DFT results

bare monoclinic ZrO2(-111), surface Zr atom (bonded to 6 O, and to Cl of the adsorbate; 1.3 Å below the adsorbate-free surface's top heavy atom) beside reacted HCl (split into Cl (on Zr) and H (on O)), coverage 0.75 per nm² by HSE06 ΔSCF on r²SCAN+rVV10 geometries (remark: its lab check passed, but had no case like this; other products may be lower; less sure for a transition metal in a compound) → Zr 3d5/2 core-level shift with respect to the substrate line 0.06 eV